{"formula": "monoclinic bismuth metasilicate", "sg": "C2/m", "xc": "r²SCAN", "E_f [eV per atom]": -1.9}
{"formula": "Ca2MnSb2", "sg": "Ibam", "xc": "r²SCAN", "E_f [eV per atom]": -1.0}
{"formula": "orthorhombic Hg2S", "sg": "Pnma", "xc": "r2SCAN+rVV10", "E_f [eV per atom]": -0.1}
{"formula": "Na2Cd2O3", "sg": "Imma", "xc": "r2SCAN+U", "E_f [eV per atom]": -1.4}
{"formula": "Hg4CdO5", "sg": "C2", "xc": "HSE06+D3", "E_f [eV per atom]": -0.4}
{"formula": "monoclinic CaBeO4H4", "sg": "Cc", "xc": "r²SCAN", "E_f [eV per atom]": -1.9}
{"formula": "BaTa2O6", "sg": "P63/mcm", "xc": "r²SCAN", "E_f [eV per atom]": -3.3}
{"formula": "orthorhombic FeLuSi", "sg": "Pnma", "case": "spin-restricted", "xc": "r²SCAN", "E_f [eV per atom]": -0.4}
{"formula": "NbCoGe", "sg": "F-43m", "xc": "r²SCAN", "E_f [eV per atom]": -0.5}
{"formula": "cubic Ir7Dy4Sb6", "sg": "Im-3m", "xc": "PBE", "E_f [eV per atom]": -0.7}
{"formula": "orthorhombic Bi2PtCs2", "sg": "Cmcm", "case": "spin-restricted", "xc": "r2SCAN+rVV10", "E_f [eV per atom]": -0.5}
{"formula": "CsTi2Cl7", "sg": "P2/c", "xc": "r²SCAN", "E_f [eV per atom]": -2.1}
{"formula": "MnNbO4", "sg": "I41md", "xc": "r2SCAN+U", "E_f [eV per atom]": -2.6}
{"formula": "cubic RhCoVSi", "sg": "F-43m", "xc": "r²SCAN", "E_f [eV per atom]": -0.5}
{"formula": "orthorhombic Ir3Hf3Ge2", "sg": "Cmcm", "xc": "PBE", "E_f [eV per atom]": -0.7}
{"formula": "monoclinic Fe5Cs4O10", "sg": "C2", "xc": "r2SCAN+U", "E_f [eV per atom]": -1.6}
{"formula": "tetragonal SmNaO2", "sg": "I41/amd", "xc": "r²SCAN", "E_f [eV per atom]": -3.0}
{"formula": "monoclinic CuF2", "sg": "P21/c", "xc": "r²SCAN", "E_f [eV per atom]": -1.8, "measured": "formation enthalpy -542.7 kJ/mol (298 K)"}
{"formula": "hexagonal Sn4Fe2Mn6Zr", "sg": "P6/mmm", "xc": "r²SCAN", "E_f [eV per atom]": 0.0}
{"formula": "monoclinic V2NaF6", "sg": "C2/m", "xc": "PBE+U", "E_f [eV per atom]": -3.1}
{"formula": "triclinic BaZnSe2O6", "sg": "P-1", "xc": "PBE", "E_f [eV per atom]": -1.5}
{"formula": "tetragonal VLiK2O4", "sg": "I-4", "xc": "r²SCAN", "E_f [eV per atom]": -2.4}
{"formula": "triclinic Ni2La8Sb5", "sg": "P1", "xc": "r²SCAN", "E_f [eV per atom]": -1.1}
{"formula": "orthorhombic lithium vanadyl phosphate", "sg": "Cmme", "xc": "r2SCAN+U", "E_f [eV per atom]": -2.5}